GaN:Sc (25 cat%), layered hexagonal structure with the layers fixed flat, wz (0001) in-plane lattice, ε$_{∥}$ = -1%, 1 SQS, Ga$_{36}$Sc$_{12}$N$_{48}$ by r²SCAN+rVV10 (remark: not checked against measurements) -> lattice parameter a 3.234 Å, unit-cell parameter c 4.993 Å
Au on S's site in free-standing monolayer 2H-WS2 by hybrid DFT (HSE06) (remark: not checked against measurements) -> formation energy when neutral (from fcc Au and α-S) 3.80 eV
a free-standing (100) film of 6 cation layers cut from polar orthorhombic (Pca21) HfO2, polar axis c, at +3% biaxial strain, bare by r²SCAN+rVV10 (remark: the same calculation in HSE06 missed its lab check; it may have no barrier to the lower form; only metastable; the k-mesh can miss a band edge) -> E$_{vac}$ − E$_{VBM}$(bulk) averaged over both surfaces 7.74 eV
silicon (100)-(2×1) with a single chlorine on each dimer atom, etch step (*Si)2(*SiCl)Si• + Br2(g) → (*Si)2(*SiCl)SiBr + Br(g) (the dangling bond taking Br from Br2), surface area of 1.18 nm² per cell by HSE06-D3(BJ)//r²SCAN+rVV10 (remark: this method missed its lab check on barriers; no saddle was found; semilocal DFT tends to lower or remove radicals' barriers) -> overall barrier including desorption (largest rise from any state to a later one) 0.32 eV
an isolated pair of neutral Br and Zr atoms, lowest electronic state found, head-on collision, by centre-of-mass energy by scalar-relativistic ωB97M-V (remark: not checked against measurements) -> minimum interatomic separation R$_{min}$ in a collision at 1000 eV 0.628 Å, minimum interatomic separation R$_{min}$ in a collision at 3000 eV 0.4494 Å
Ti(N(CH3)2)2 adsorbed on Si/Ti-terminated C54-TiSi2(131) (axes a < b < c) by r²SCAN+rVV10//rev-vdW-DF2 (remark: the same calculation in rev-vdW-DF2 missed its lab check) -> ΔE$_{f}$ [Ti(s), CH$_{4}$(g), NH$_{3}$(g), H$_{2}$(g) reference] 0.10 eV
product complex of the gas-phase protolysis Ru(C2H5)Cp(CO)2 + HCl → Ru(C2H5)Cl(CO)2 + CpH, singlet state by PW6B95-D3(BJ)//ωB97X-D3(BJ) (remark: not checked against measurements) -> H$_{rel}$ (298 K, separated reactants as zero) 22.8 kJ mol⁻¹
zirconium mononitride (Fm-3m), unsupported 0.4-nm-thick nanosheet with (111) faces, made, conduction along [10-1] at 300 K, 3 layers of atoms, each face ending in zirconium by PBEsol on rescaled r²SCAN geometries (remark: not checked against measurements) -> Sharvin conductance per unit width 6.50 G₀/nm, ballistic Landauer conductance per cross-sectional area G/A 1.28 ×10¹⁵ S/m², ballistic conductance per unit area relative to bulk 1.12, σ/σ$_{bulk}$ (same constant τ) 0.479, majority-spin ballistic conductance fraction G$_{maj}$/(G$_{maj}$ + G$_{min}$) 38 %
BCl$_{3}$ on clean MgO(100), 0.71 intact molecules per nm² by RPBE-D3//r²SCAN+rVV10 (remark: not checked against measurements; a bond of the surface opens) -> adsorption energy E$_{ads}$ (negative = exothermic) -2.05 eV
amorphous TiO2 with 4.1 OH per nm², reaction O-H* + Ru(tmm)(CO)3 → O-Ru(CO)3(tmm·H)* (Ru(tmm)(CO)3 = tricarbonyl(trimethylenemethane)ruthenium) at a full inhibitor layer of pyridine (bound by pyridine + H* → C5H6N*; 1.4 per nm²), less one molecule per cell,, 1.46 nm² cell by r²SCAN+rVV10 (remark: one patch of a glass that a learned potential made) -> Bader charge of the reacting O atom at the transition state -1.19 e, Bader charge of the reacting H atom at the transition state 0.57 e, Bader charge of the reacting Ru atom at the transition state 0.93 e, Bader charge of the reacting C atom at the transition state -0.13 e
NbBe2 (Fd-3m), r2SCAN structure by LAK -> ρλ at constant λ 19.0 ×10⁻¹⁶ Ω m²
Al(CH3)2Cl/InP(110) (clean surface), 0.68 intact molecules per nm² by RPA@PBEsol//r²SCAN+rVV10 (remark: not checked against measurements; counts from the monomer, though the vapour can be largely dimers) -> adsorption energy E$_{ads}$ (negative = exothermic) -1.58 eV
alpha-quartz silicon dioxide, Fe at an interstitial site ($\mathrm{Fe_{i}}$), charge +2, spin 2, about C1 symmetry, nucleus: Si with 4 O at 1.58 to 1.67 Å, 2.85 Å from the atom with the most spin, mean of 2 alike by hybrid DFT (HSE06) (remark: the isotropic part lacks core polarization) -> Si-29 contact hyperfine constant -0.57 MHz, axial component b of the ²⁹Si hyperfine tensor (A∥ = a + 2b) -0.66 MHz
isolated neutral Mn–Hg atom pair, zero of energy at infinitely separated atoms, lowest electronic state obtained by scalar-relativistic PBE0 (remark: not checked against measurements) -> interatomic potential at 0.3 Å 10965.8 eV, interatomic potential at 0.35 Å 7264.7 eV, interatomic potential at 0.4 Å 4937.7 eV, interatomic potential at 0.45 Å 3475.8 eV, interatomic potential at 0.5 Å 2516.0 eV, interatomic potential at 0.6 Å 1369.7 eV
splitting of chemisorbed or physisorbed CH$_{3}$N(CH$_{3}$)CH$_{2}$CHCH$_{2}$ into N(CH$_{3}$)$_{2}$* + CH$_{2}$CHCH$_{2}$* on aluminum-terminated θ-CuAl$_{2}$(001) by rev-vdW-DF2 (remark: not checked against measurements) -> reaction energy relative to isolated adsorbed species, without coadsorbate interactions -0.50 eV
Cl⁺ fragment ion production via e⁻ + TiCl(OH)$_{3}$ → Ti(OH)$_{3}$ + Cl⁺ + 2e⁻ in the gas phase by CCSD(T)//ωB97X-D3(BJ) (remark: not checked against measurements; some of this molecule's thresholds have a large triples correction) -> thermochemical threshold E$_{th}$(0 K) 17.15 eV
isolated neutral Co–La atom pair, lowest state identified, spin-unrestricted SCF by scalar-relativistic LDA (remark: unlike r2SCAN's) -> net unpaired electron count at an internuclear distance of 0.6 Å 2
polar Pca2₁ phase of HfO$_{2}$ with 6.25 cat.% Si, (001) epitaxial film, biaxial strain of -1%, alloy modelled by one Hf$_{30}$Si$_{2}$O$_{64}$ SQS, spatially uniform switching by oxygen transit through the metal planes, via Pbcm by DFT (r2SCAN) (remark: not checked against measurements) -> ΔE$_{sw}$ (switching barrier) 202.2 meV per formula unit, E$_{reversed}$ − E$_{initial}$ (dopants fixed in place) -0.3 meV per formula unit, P$_{s}$ = ΔP/2 along the c axis 81.2 μC/cm²
bare Co(0001), reaction MoO2Br2 → MoOBr2* + O*, 0.84 nm² cell by optB88-vdW//r²SCAN+rVV10 (remark: r2SCAN+rVV10 missed its lab check on barriers; from a constrained structure, not a true saddle) -> apparent barrier (transition state vs. separated reactants) -1.95 eV
additional O atom in a-Ta$_{4}$N, in one cell, at the highest saddle of the easiest endless path, with nearby atoms Ta 2.02, Ta 2.05, Ta 2.08, Ta 2.09 Å away by DFT (r2SCAN) (remark: a learned potential made the glass; no mode is imaginary here, as the unstable one also moves the host) -> frequency of the lowest of three localized O vibrations with the host held fixed 120 cm-1, second-highest of the three vibrational frequencies of O in the frozen host 498 cm-1, wavenumber of the highest of three localised oxygen modes in a rigid host 590 cm-1
wurtzite AlN with 8.33% La on the cation sublattice, (0001) monodomain film, in-plane biaxial strain -1%, a single quasi-random Al$_{44}$La$_{4}$N$_{48}$ configuration by DFT (LDA) (remark: the same calculation in r2SCAN+rVV10 missed its lab check) -> out-of-plane d$_{33}$,f of a substrate-clamped film 4.29 pm/V
(132)-oriented cobalt disilicide surface, structure: fluorite (C1), reconstruction: none, vicinal to: (111), terrace termination: full Si-Co-Si layer, edge termination: third lowest in PBEsol energy at mid-range μ, least coordinated atom: Co (CN 4), Si deficiency relative to bulk and terraces: 1 per period by r²SCAN+rVV10 on rescaled PBEsol geometries (remark: not checked against measurements) -> work function Φ 4.68 eV
Cu (Fm-3m), Ti-B pair (Ti on Cu's site and interstitial B), 108-site supercell, 4.09 Å apart, sharing 1 host neighbour, B beside 6 Cu by RPBE on rescaled r²SCAN geometries (remark: not checked against measurements; the lone B has another site of nearly the same energy) -> binding energy (positive for attraction) 0.006 eV
polar orthorhombic ZrO$_{2}$ (space group 29) with cation-site Mg at 6.25% and compensating O vacancies on 3.12% of the O sublattice, (111) film with ε$_{xx}$ = ε$_{yy}$ = 0% in the film plane, one quasirandom Zr$_{30}$Mg$_{2}$O$_{62}$ supercell, monodomain, index 1 for the long axis, index 3 for the polarization direction relative to fluorite by DFT-PBEsol (remark: not checked against measurements) -> out-of-plane d$_{33}$,f of a substrate-clamped film 1.69 pm/V
single Ca atom on freestanding single-vacancy (SV) graphene, one C atom removed, at its adsorption site by r²SCAN+rVV10 -> Ca Bader charge 1.44 e, Hirshfeld spin population of Ca, N↑ − N↓ 0.00 Bohr magnetons, total spin moment of the cell 0 Bohr magnetons, nearest-neighbor Ca–C distance 2.27 Å
niobium metal (Im-3m), migration of the H interstitial, tunneling neglected, 1 bar H$_{2}$, assuming a dilute solution and no compound formation by PBEsol + harmonic transition-state theory on rescaled r²SCAN geometries and vibrations (remark: the same calculation in r2SCAN missed its lab check on activation energies; rough, as the barrier is comparable to kT; beyond the dilute limit, so only a formal value) -> log10 permeability in atoms/(m·s) at 100 °C 23.9, log10 permeability in atoms/(m·s) at 400 °C 21.8, log10 permeability in atoms/(m·s) at 800 °C 20.9
zinc(II) oxide, Se at the O position ($\mathrm{Se_{O}}$), q = +2 by DFT (r2SCAN) (remark: such values missed their lab check) -> initial-state O 1s core-level binding energy shift relative to the pristine crystal for an atom 4.7 Å from the defect center 1.29 eV
V_O with 2 N substituting for 2 adjacent O, near the amorphous HfO$_{2}$/amorphous In$_{2}$O$_{3}$ interface, a-In$_{2}$O$_{3}$ side of interface 1, d = 1.3 Å by HISS (remark: one site in one model; a metastable level in HSE06; a nearby site is lower; a lower state of another sort isn't counted; the same calculation in HSE06 missed its lab check) -> ε(+3/+2) − E$_{VBM}$, a-In$_{2}$O$_{3}$ 1.01 eV
gas-phase dissociative electron attachment e⁻ + Zr(NH2)2(NMe2) → Zr(NH2)2 + NMe2⁻ by CCSD(T)//ωB97X-D3(BJ) (remark: not checked against measurements; a ground state's spin is unsure) -> thermochemical threshold E$_{th}$(0 K) 3.60 eV
surface reaction TiCpCl3(ads) + Al(CH$_{3}$)$_{2}$(ads) → TiCpCl2(ads) + Al(CH$_{3}$)$_{2}$Cl(ads) on Al-terminated Al$_{3}$Ti(110) by optB88-vdW//rev-vdW-DF2 (remark: this method puts whole depositions too far uphill; an adsorbate has partly split) -> reaction energy relative to isolated adsorbed species, without coadsorbate interactions -0.70 eV
bond scission in CH$_{2}$C(C)CH$_{2}$* to give CH$_{2}$CC* and CH$_{2}$* on the N-terminated ε-TaN(10-11) slab by optB88-vdW//rev-vdW-DF2 (remark: not checked against measurements) -> reaction energy relative to isolated adsorbed species, without coadsorbate interactions -0.78 eV
gas-phase dissociative ionization e⁻ + MoO2Cl2(py) → MoO2Cl(py)⁺ + Cl + 2 e⁻, py: pyridine by PBE0-D3(BJ)//ωB97X-D3(BJ) (remark: not checked against measurements) -> thermochemical threshold E$_{th}$(0 K) 10.14 eV